GGA-PBEsol predicts that a single V adatom on the V(110) surface (remark: functionals disagree on its spin) has a distance to the closest V atom at the transition state for the easiest surface hop of 2.23 angstrom, a z<sub>TS</sub> − z<sub>top</sub>(clean) for the lowest-barrier hop of 1.70 angstrom, a q<sub>Bader</sub> at the saddle point of the easiest hop of 0.05 e and a magnitude of the adatom's Hirshfeld spin moment at the transition state of the lowest-barrier hop of 1.68 μ_B.